{"formula": "amorphous SiO2 with a free OH density of 1.4 nm⁻²", "case": "etch step (*O)3Si(OH) + H2O(g) → (*O)2Si(OH)2 + *OH (H2O breaking the Si-O back bond, with a neighbouring group of the surface as the proton's relay), reacting Si initially has O nearest neighbors at 1.62, 1.64, 1.64 and 1.66 Å and loses its bond to the one at 1.64 Å, 1.45 nm² cell", "xc": "rev-vdW-DF2//r2SCAN+rVV10", "remark": "not checked against measurements; one patch of a glass that a learned potential made; one site of one small amorphous model; the surface is metastable, as it has a lower form", "ΔE_ads prior to reaction (< 0 when bound) [eV]": -0.97, "reaction energy from separated reactants to product at the most favorable site found [eV]": -1.70}
{"formula": "Si(100)-(2×1) fully terminated by H–Si–Si–OH dimers, all oriented the same way along the row", "case": "reaction O-H* + Si2Cl6 → O-Si(SiCl3)Cl2* + HCl (first ligand exchange; SiCl3 = trichlorosilyl), A_cell = 1.18 nm²", "xc": "HSE06-D3(BJ)//r2SCAN+rVV10 with a CCSD(T) cluster correction", "remark": "not checked against measurements", "ΔE_ads of the pre-reaction complex (negative when bound) [eV]": -0.72, "reaction energy from separated reactants to separated products [eV]": -0.90, "energy of the adsorbed products relative to the separated reactants, prior to desorption [eV]": -0.97, "desorption energy of the gas-phase product [eV]": 0.08}
{"formula": "β-Si3N4(0001) with NH2 and NH coverages of 6.0 and 6.0 nm⁻²", "case": "etch step (*N)SiF3 + Cl2(g) → *NCl + SiClF3(g) (Cl2 breaking the last Si-N back bond; once the site has reacted with 2 HF; the site also has a dative bond), A_cell = 1.50 nm²", "xc": "HSE06-D3(BJ)//r2SCAN+rVV10", "remark": "not checked against measurements; the reference surface relaxed to a lower form", "ΔE_ads prior to reaction (< 0 when bound) [eV]": -0.38}
{"formula": "hydrogen-terminated Ge(111) surface", "case": "reaction CH3(g) + H* → CH4(g) (abstraction by a radical) at a surface Ge atom, in-plane supercell area 1.25 nm²", "xc": "RPBE//r2SCAN+rVV10", "remark": "not checked against measurements", "adsorption energy of the reactant before it reacts (negative values mean binding) [eV]": 0.02, "reaction energy from separated reactants to separated products [eV]": -1.70}